Simulation summary

crystal & system & theory & remark & E_seg relative to a substitutional site in bulk CoSi2 (negative if bound) [eV] \\
\hline
Mn_Si at the coincidence-site-lattice interface between Si-terminated CoSi2(111) and N-terminated wurtzite AlN(000-1) & solute occupying the most compressed Si site, one per 1.10 nm², surface cells matched 9:13, rotated by 13.9°, AlN strained 0.7% and 0.7% & r²SCAN & not checked against measurements; an idealized interface, with no sites tried inside the AlN & 0.11 \\